Simulation summary

Compound	System	Functional	Remark	Initial-state In 1s binding-energy shift (relative to its element's mean in the defect-free film) [eV]	Initial-state In 1s binding-energy shift (relative to the same atom without the defect) [eV]
a-InGaZnO4 obtained at a quenching rate of 270 K ps⁻¹	In atom (bonded to 5 O; to 6 O without the defect; 2.35 Å from the defect) at an O vacancy holding one H (charge +1; as H on metal; the missing O was bonded to 2 In and 1 Zn; nearest metals Zn at 1.9 Å, In at 2.1 Å, In at 2.3 Å, Ga at 3.2 Å and Ga at 3.3 Å)	r²SCAN	not checked against measurements; a learned potential made the glass; without the cell's charged background, about 0.2 eV higher per unit of positive charge; with the core hole its sign may differ	0.04	0.71